DFT results

| formula | space group | system | method | remark | result |
|---|---|---|---|---|---|
| zinc metasilicate | Ibam | - | r2SCAN | doubtful: the cells may differ in a second way, such as a distortion that only some of them made, so their differences needn't come from the stated change | mean electron effective mass 0.47 m_e |
| Pd4BiAs3 | Imm2 | (010) slab, 12.0 Å film | rev-vdW-DF2 | - | work function 4.96 eV |
| BaCdOPo | P63mc | neutral Ba interstitial, 32-atom cell, from the pure elements | r²SCAN+D3(BJ)-ATM | doubtful: it includes the strain energy of another functional's geometry | formation energy 1.90 eV |
| HfTaAg | P4/nmm | (101) surface, 12.8 Å film | r2SCAN | - | density of states within about 0.2 eV of the Fermi level 0.919 states/eV per atom |
| Sr2MnPt7P3 | F222 | Sb substituting for P (4-fold site), 1 in 6 | PBEsol+DMFT | - | largest lasting moment of a d shell in the paramagnet 4.188 μB; largest instantaneous moment of a d shell 4.258 μB |
| Si3CGe2 | C222_1 | neutral C-on-Si antisite defect (next to 1 C), 24-atom cell, from the pure elements | MACE-MPA-0 (machine-learned potential) | - | formation energy 1.96 eV |
| NbPd5Ag2 | I4/mmm | Pt substituting for Pd (next to 4 Ag, 2 Nb and 6 Pd), 1 in 20 | HSEsol | - | density of states within about 0.4 eV of the Fermi level 0.336 states/eV per atom |
| MnPt7Si2 | I4/mmm | (100) slab, 5.9 Å film | r2SCAN | not the ground state | net magnetic moment 0.48 μB/atom |
| BaPdCuSb2 | P4/nmm | neutral Cu-on-Sb antisite defect (5-fold site), 30-atom cell, from the pure elements | r²SCAN+SOC | doubtful: it includes the strain energy of another functional's geometry | formation energy 2.38 eV |
| CrGaSe3 | P2_1/m | atomically thin sheet, 1 layer | HSE06 | - | electron affinity 4.49 eV |
| Zr2Fe3Ge | P6_3/mmc | neutral Zr-on-Fe antisite defect, 36-atom cell | r2SCAN | - | density of states within about 0.4 eV of the Fermi level 0.552 states/eV per atom; spin polarisation near the Fermi level -4.56 %; net spin moment of the cell 24.15 μB; largest spin moment on one atom 2.410 μB |
| ordered Ta0.5Nb1.5Co3Cu | Cm | neutral Cu-on-Nb antisite defect (next to 10 Co, 2 Cu, 3 Nb and 1 Ta), 36-atom cell, from the pure elements | r2SCAN | - | formation energy 0.37 eV |